Computed values

compound & symmetry & theory & V/N [Å³ per atom] \\
\hline
Ca$_2$ScNbO$_6$ & P4/mmm, no. 123 & r2SCAN & 12.9 \\